SG4 gives RbLiWO4(100) in #82 (8.6 Å film) an electron affinity of 2.22 eV.
r2SCAN predicts that Na2CdSiSe2S2 in #5 has a mean electron mass of 0.28 electron masses.
HSE06 predicts that the (010) surface of Mg2CdZnSe4 in Cm (4.2 Å film) has a computed smallest direct gap of 3.642 eV.
AM05 gives In substituting for Tl in TlSbP2S6 in P21 (1 in 4) (remark: doubtful: it includes the strain energy of another functional's geometry) a substitution energy of 0.44 eV.
HSE06 predicts that a nanosheet of AlPSiS has a computed widest gap near the Fermi level of 2.647 eV and a computed gap between filled and empty levels of 2.647 eV.
HISS predicts that the (10-10) surface of AuBi2Sb in R-3m (3.7 Å film) has a computed band gap of 0.00 eV.
r²SCAN+D3(BJ)-ATM predicts that a V_Ir^{0} center (site 2 of 2) in MoIr6Rh in #187 (24-atom cell, from the pure elements) has a defect formation energy of 1.94 eV.
LDA gives the (11-20) surface of Ti4SiC2As in P-6m2 (7.7 Å film) (remark: doubtful: it includes the strain energy of another functional's geometry) a surface energy of 2.59 J/m².
HSE06 gives the (010) surface of TaMo in C2/m (4.5 Å film) a density of states within about 0.2 eV of the Fermi level of 1.056 states/eV per atom.
rev-vdW-DF2 predicts that Cu4Sb4SeS3Te4 in #6 (remark: doubtful: the gap is so narrow that the bands may be inverted) has a hole mass (harmonic mean over directions) of 0.155 m_e.
r²SCAN+SOC gives TaWMo2(010) in #44 (4.5 Å film) a work function of 4.55 eV.
WC gives an Au_Cd center in TlCdZrF7 in #63 (1 in 4) a net spin moment of the cell of 1 μB and a largest spin moment on one atom of 0.615 μB.
r²SCAN+SOC predicts that the (11-20) surface of Sc3Zr in P-6m2 (4.9 Å film) has a density of states within about 0.2 eV of the Fermi level of 1.373 states/eV per atom.
PBEsol+U gives TmNi2P2 in #139 a computed band gap of 0.00 eV.
r2SCAN predicts that SrNi2F6 in P-31m has a largest spin moment on one atom of 1.757 μB.
r²SCAN+rVV10 predicts that Ru2SnPb3 in #42 has a density of states within about 0.4 eV of the Fermi level of 0.743 states/eV per atom and an energy of mixing from RuSn2 and RuPb2 in the I4/mcm structure of 13.45 meV/atom.
r2SCAN gives a H_i^{0} center in Al3N2As in #186 (48-atom cell) a largest shift of a host atom of 0.153 Å.
HSE06 predicts that a V_Al^{0} center in Ga3AlP2Sb2 in #38 (32-atom cell, from the pure elements) (remark: doubtful: it includes the strain energy of another functional's geometry) has a defect formation energy of 3.19 eV.
HSE12 gives Al4In2N5As in #1 a computed band gap of 2.40 eV.
PBEsol gives Ag2Al2TeSe3 in #5 an energy of mixing from AgAlTe2 and AgAlSe2 in the I-42d structure of 8.981 meV/atom and a hole mass (harmonic mean over directions) of 0.282 m_e.
LDA gives Ca4Ag2Ga(10-11) in #166 (8.8 Å film) a density of states within about 0.2 eV of the Fermi level of 0.526 states/eV per atom.
HSE06+D3(BJ) gives MgV2Cl6 in #12 (remark: not the ground state; doubtful) a mean electron mass of 1.09 electron masses.
PBEsol gives Hf4AgPd3Cu4 in #107 a computed band gap of 0.00 eV.
HSE06 predicts that ZrCuGa(100) in #62 (9.7 Å film) has a computed band gap of 0.00 eV.